Calculated properties

| crystal | space group | system | theory | remark | result |
|---|---|---|---|---|---|
| acid dissociation [Fe(C3H2O4)(H2O)4] ⇌ [Fe(C3H2O4)(OH)(H2O)3]⁻ + H⁺ in water | - | ligand, in any protonation state: malonate | PBE0-D3(BJ)/SMD//B3LYP-D4 with 12 explicit outer waters | the same calculation in ωB97M-V/SMD missed its lab check; the method's mean absolute error on like measurements is 2.2 log units | pK_a at 25 °C 8.5 |
| the gas-phase dissociative electron attachment e⁻ + W(CO)4(PMe3) → W(CO)4⁻ + PMe3 | - | - | PBE0-D3(BJ)//ωB97X-D3(BJ) | not checked against measurements | thermochemical threshold at 0 K 0.26 eV |
| amorphous SiO2 with a surface fluorine density of 4.1 nm⁻² | - | C atom (bonded to 2 H and 2 C; C-C 1.52 to 1.53 Å) of intact adsorbed BuPO3H2, surface concentration Γ = 0.69 nm⁻² | HSE06 ΔSCF on r²SCAN+rVV10 geometries | not checked against measurements; one small patch, and a learned potential made the glass; the surface is metastable, as it has a lower form | core-level C 1s binding-energy shift (relative to C bonded to 2 H and 2 C in gaseous BuPO3H2, 1.52 and 1.53 Å from its heavy neighbours) 0.52 eV |
| diamond cubic Si | Fd-3m | Cd on Si's site, net spin 1 μB at charge -1 and 0 μB at charge -2 | HISS | such values missed their lab check | vertical emission energy for radiative capture of an electron by the defect in charge state -1 0.25 eV; vertical excitation energy from the defect level to the CBM, initial charge state -2 0.58 eV; vertical photoluminescence energy for hole capture at charge -2 0.84 eV; vertical optical ionization energy, hole to the valence band, initial charge state -1 1.17 eV |
| C2/m β-Ga2O3 with 8.33% As-for-Ga substitution (3.2×10²¹ dopants per cm³) | - | ordered array of neutral impurities, 6 nearest-neighbor O, pure host's r2SCAN lattice, local symmetry C_s, spin-orbit coupling neglected | HSE06 on r²SCAN geometries | not checked against measurements | As p level center in the CB above the VBM 7.66 eV; bottom of the As p level in the conduction band (above the valence band edge) 7.13 eV; E_top of the As p conduction-band level, E − E_VBM 8.17 eV; As p-level occupancy in the conduction band 0.0 %; share on As of the As p level in the conduction band 30 % |
| monoclinic hafnium oxide | P21/c | substitutional calcium on the hafnium site next to substitutional niobium on the hafnium site (Ca_Hf–Nb_Hf), charge 0, spin 1/2, about C1 symmetry, nucleus: Hf with 7 O at 2.04 to 2.22 Å, 2.21 Å from the atom with the most spin | PBEsol on HSE06 geometries | this charge is never the stable one; the isotropic part lacks core polarization | ¹⁷⁷Hf Fermi contact hyperfine interaction -12.2 MHz; dipolar ¹⁷⁷Hf hyperfine coupling constant T (A∥ = a_iso + 2T) -0.40 MHz |
| cubic yttrium oxide | Ia-3 | substitutional calcium on the yttrium site next to substitutional hafnium on the yttrium site (Ca_Y–Hf_Y), energetically preferred configuration in each charge state | HSE06 | the supercell may bias an open shell's anisotropy; unreliable, as a carrier is only weakly bound; not checked against measurements | ε(0/-1) − E_VBM at ΔV/V = -1.5% (hydrostatic) 5.463 eV; ε(0/-1) − E_VBM at ΔV/V = +1.5% (hydrostatic) 5.374 eV; ε(0/-1) − E_VBM at -2% (001) biaxial strain, lowest-energy orientation 5.459 eV; ε(0/-1) − E_VBM at +2% (001) biaxial strain, lowest-energy orientation 5.315 eV; defect level E(0/-1) − E_v in the most stable orientation, uniaxially stressed along [110] to -1% strain 5.428 eV; defect level E(0/-1) − E_v in the most stable orientation, uniaxially stressed along [110] to +1% strain 5.403 eV |
| sapphire (alumina) | - | substitutional magnesium on the aluminum site next to substitutional zirconium on the aluminum site (Mg_Al–Zr_Al), charge -1, spin 1/2, about C1 symmetry, nucleus: O with 2 Al at 1.78 to 1.89 Å, 1 Mg at 1.98 Å and 1 Zr at 2.15 Å, 2.15 Å from the atom with the most spin | r²SCAN on HSE06 geometries | - | ¹⁷O C_Q 1.89 MHz; net spin within the atom's Voronoi cell 0.039 electrons |
| amorphous In-Ga-Zn oxide (In:Ga:Zn = 1:4:1) | - | O atom (bonded to 1 In, 2 Ga and 1 Zn; 3.55 Å from the defect) at interstitial H (charge -1; as H on metal; nearest metals Zn at 1.7 Å, Zn at 1.7 Å, Ga at 2.6 Å, Ga at 3.1 Å and In at 3.3 Å) | r2SCAN | such values missed their lab check; a learned potential made the glass; usually not the lowest form at this charge | electric quadrupole coupling constant C_Q of the O-17 nucleus -3.23 MHz; asymmetry parameter η of the electric field gradient tensor 0.53 |
| bare Cu(100) surface | - | ordered monolayer of the alcohol C8H18O (R-OH → RO* + ½ H2, R = octyl), molecular coverage 5.26 nm⁻², 2 per periodic cell | BEEF-vdW on rev-vdW-DF2 geometries | this kind of calculation missed its lab check; such changes were mostly too negative | ΔWF upon coating -1.14 eV |
| diamond (carbon) | - | substitutional indium (In_C), N↑ − N↓ equivalent to 1 μB at q = 0 and 0 μB at q = -1 | HSE06 | such values missed their lab check | emission FWHM at 0 K for electron capture in charge state 0 0.29 eV; emission FWHM at 0 K for hole capture in charge state -1 0.27 eV |
| amorphous In-Ga-Zn oxide (In:Ga:Zn = 2:3:1) | - | O atom (bonded to 1 In and 2 Ga; 2.86 Å from the defect) at an O vacancy with one H 2.5 Å away (charge -1; as H on metal; the missing O was bonded to 2 In, 1 Ga and 1 Zn; the metals nearest to the vacant site are In at 1.6 Å, Ga at 1.7 Å, Zn at 2.3 Å, In at 2.6 Å and In at 3.5 Å) | HSE06 on r²SCAN geometries | such values missed their lab check; a learned potential made the glass; metals trap two of the electrons, and in HSE06 such forms are almost never as stable as charge +1 | electric quadrupole coupling constant C_Q of the O-17 nucleus 4.99 MHz |
| amorphous oxide of Ga and Zn in the atomic ratio 5:1 | - | O atom (neighbours Ga at 1.84 Å (which has 4 O), Ga at 1.89 Å (4 O), Ga at 1.92 Å (4 O); 2.33 Å from the defect) at an O vacancy (charge +2; the missing O was bonded to 3 Ga; nearest metals Ga at 1.9 Å, Ga at 2.2 Å, Ga at 2.3 Å, Ga at 3.0 Å and Ga at 3.5 Å) | HSE06 on r²SCAN geometries | such values missed their lab check; a learned potential made the glass | electric quadrupole coupling constant C_Q of the O-17 nucleus 6.57 MHz; asymmetry parameter η of the electric field gradient tensor 0.53 |
| amorphous In-Ga-Zn oxide (In:Ga:Zn = 10:1:1) | - | O atom (bonded to 4 In; 3.15 Å from the defect) at an O vacancy (charge 0; the missing O was bonded to 2 In and 1 Ga; nearest metals In at 1.7 Å, Ga at 1.8 Å, In at 2.6 Å, Zn at 3.7 Å and Ga at 3.8 Å) | r2SCAN | such values missed their lab check; a learned potential made the glass | electric quadrupole coupling constant C_Q of the O-17 nucleus -3.34 MHz; asymmetry parameter η of the electric field gradient tensor 0.44 |
| amorphous oxide of Ga and Zn in the atomic ratio 2:1 | - | O atom (bonded to 2 Ga and 1 Zn; 3.05 Å from the defect) at an O vacancy (charge 0; the missing O was bonded to 2 Ga and 1 Zn; nearest metals Ga at 1.5 Å, Ga at 1.6 Å, Zn at 1.6 Å, Zn at 3.7 Å and Ga at 3.8 Å) | r2SCAN | not checked against measurements; a learned potential made the glass; with the core hole its sign may differ | O 1s BE shift (initial state only) vs. mean O BE of the defect-free film -0.02 eV; O 1s binding energy shift without final-state effects, relative to the same atom in the absence of the defect 0.02 eV |
| an O vacancy near the interface of SiO2 on Si(001) | - | 5.9 Å into the amorphous SiO2 from interface 1, total charge 0, reaction: Si-Si + a free H atom → Si• + H-Si, or a bridge of H | r²SCAN+rVV10 | one path at one site in one model; more than one step, with one saddle converged; not checked against measurements | back-reaction barrier, E_b,rev 1.01 eV |
| InGaZnO4 in a low-density amorphous state at 5.24 g/cm³ | - | O atom (neighbours Ga at 1.84 Å (which has 4 O), Zn at 1.87 Å (3 O), Zn at 1.90 Å (3 O); 3.25 Å from the defect) at an O vacancy with one H 2.5 Å away (charge -1; as H on metal; the missing O was bonded to 1 In and 2 Zn; the metals nearest to the vacant site are Zn at 1.2 Å, In at 1.9 Å, Zn at 2.8 Å, Ga at 3.1 Å and Ga at 3.4 Å) | LAK ΔSCF on r²SCAN geometries | not checked against measurements; a learned potential made the glass; metals trap two of the electrons, and in HSE06 such forms are almost never as stable as charge +1; without the cell's charged background, about 0.2 eV higher per unit of positive charge | O 1s core-level shift (CLS) from the mean O binding energy in the pristine film 0.79 eV |
| CoSi2 (cobalt disilicide) | Fm-3m | vacancy-assisted antimony migration, Si-substitutional, in a pair with V_Si, rich limits at Δμ_i = 0 or zero vacancy formation energy, whichever is reached first, without other compounds | PBEsol on r²SCAN geometries | the same calculation in r2SCAN missed its lab check; an upper bound; diffusion in real samples may be far faster | Co-rich activation energy for diffusion via equilibrium vacancies 3.02 eV; Si-rich activation energy for diffusion via equilibrium vacancies 3.89 eV |
| wurtzite aluminum nitride | - | substitutional silicon on the aluminum site next to an aluminum vacancy (Si_Al–V_Al), charge -1, spin 1/2, about C1 symmetry, nucleus: N with 3 Al at 1.87 to 1.88 Å, with the most spin | DD-PBE0 on HSE06 geometries | - | a_iso(¹⁴N) 29.0 MHz; axial part b of the ¹⁴N hyperfine interaction (A∥ = a_iso + 2b) 37.4 MHz; ¹⁴N nuclear quadrupole coupling constant 5.51 MHz; net spin within the atom's Voronoi cell 0.827 electrons |
| gas-phase ion-pair formation e⁻ + ZrCl3(hmds) → ZrCl3⁻ + hmds⁺ (rearranged) + e⁻ | - | hmds: bis(trimethylsilyl)amido | ωB97M-V//ωB97X-D3(BJ) | not checked against measurements; a ground state's spin is unsure | thermochemical threshold at 0 K 8.78 eV |
| amorphous oxide of Ga and Zn in the atomic ratio 1:5 | - | O atom (bonded to 1 Ga and 2 Zn; 3.31 Å from the defect) at an O vacancy (charge 0; the missing O was bonded to 4 Zn; nearest metals Zn at 1.6 Å, Zn at 1.7 Å, Zn at 1.7 Å, Zn at 2.0 Å and Zn at 3.1 Å) | HSE06 on r²SCAN geometries | such values missed their lab check; a learned potential made the glass | electric quadrupole coupling constant C_Q of the O-17 nucleus 5.42 MHz |
| wurtzite zinc oxide | P63mc | substitutional tellurium on the oxygen site (Te_O), N↑ − N↓ equivalent to 0 μB at q = +2 and 1 μB at q = +1 | HSE06 | a lower electronic state was found; one vibration describes it poorly; such barriers missed their lab check, and real ones can be far lower | classical h⁺ capture barrier (CCD curve crossing, q_initial = +1) 0.27 eV |
| 4H-silicon carbide | - | substitutional phosphorus on the carbon site next to a carbon vacancy (P_C–V_C), kk configuration on C sites, total magnetic moment 0 μ_B for q = +3 and 1 μ_B for q = +2 | HSE06 | the pair isn't bound at some charges; such barriers missed their lab check, and real ones can be far lower | Marcus-theory energy barrier to electron capture, initial charge +3 1.19 eV; classical h⁺ capture barrier (CCD curve crossing, q_initial = +2) 0.05 eV; Marcus activation energy for hole capture by the defect in charge state +2 0.05 eV |
| Σ5 (110)/(7-10)[001] asymmetric tilt grain boundary in bcc Fe | - | - | RPBE | the same calculation in r2SCAN missed its lab check | E_GB 1.636 J m⁻² |
| HfZrO4 | Pc | F on O's site next to Sc on Hf's site, polar orthorhombic phase, Hf and Zr in alternate (001) planes, charge -1, spin 1/2, on the O site with 2 Hf and 1 Zr at a mean 2.11 Å, about C1 symmetry, nucleus: Zr with 6 O at 2.08 to 2.27 Å and 1 F at 2.34 Å, with the most spin | r²SCAN on HSE06 geometries | - | net spin within the atom's Voronoi cell 0.418 electrons |
| a single Ni adatom on W(110) under 3% of biaxial tension | - | - | transition-state theory on RPBE with r²SCAN+rVV10's prefactor | not checked against measurements | hop frequency per pathway in the easiest direction at 25 °C 52000 s⁻¹; hop frequency per pathway in the easiest direction at 100 °C 1.5e+06 s⁻¹; hop frequency per pathway in the easiest direction at 250 °C 6.5e+07 s⁻¹; hop frequency per pathway in the easiest direction at 400 °C 5.3e+08 s⁻¹ |
| 4H-SiC (P63mc) with Ti on 2.78% of the C sites (1.3×10²¹ cm⁻³) | - | periodic array of neutral dopants, site beside 4 Si (quasi-cubic), at the undoped r2SCAN lattice, site symmetry m, no spin-orbit coupling | r2SCAN | not checked against measurements | host-core-aligned shift of the valence band maximum (VBM) with doping -0.148 eV; fraction of spectral weight preserved at the valence band edge 82 %; proportion of the VBM wavefunction residing on Ti 2.0 % |
| the gas-phase dissociation YCp2(SiH3) → YCp2 + SiH3 | - | - | PBE0-D3(BJ)//ωB97X-D3(BJ) | not checked against measurements | BDE at 0 K 2.78 eV |
| decomposition of chemisorbed or physisorbed Hf(NH)Br3 to surface-bound HfNBr3 and H on Hf/N-terminated HfN(100) | - | - | optB88-vdW//rev-vdW-DF2 | the same calculation in rev-vdW-DF2 missed its lab check | activation barrier relative to the adsorbed reactant 1.78 eV |
| gas-phase dissociation GeEtCl3 → GeEtCl2 + Cl | - | - | CCSD(T)//ωB97X-D3(BJ) | not checked against measurements | BDE at 0 K 4.05 eV |
| Rh(acac)3 adsorbed on Si-precovered Rh(211) (4.5 Si/nm²) | - | 1.78 nm² cell, acac: acetylacetonate | r²SCAN+rVV10//rev-vdW-DF2 | the same calculation in rev-vdW-DF2 missed its lab check on clean surfaces; the slab's lower magnetic state isn't used | adsorption energy (negative values indicate binding) -3.74 eV; E_ads − E_ads(clean surface), positive if weaker -0.25 eV |
| amorphous oxide of In and Ga in the atomic ratio 2:1 | - | O atom (bonded to 3 In and 1 Ga; 3.31 Å from the defect) at interstitial H (charge -1; as a hydroxyl; nearest metals In at 2.8 Å, In at 2.9 Å, Ga at 2.9 Å, In at 3.0 Å and In at 3.1 Å) | LAK on r²SCAN geometries | such values missed their lab check; a learned potential made the glass; metals trap two of the electrons, and in HSE06 such forms are almost never as stable as charge +1; includes a lasting rearrangement of the glass | electric quadrupole coupling constant C_Q of the O-17 nucleus 2.76 MHz |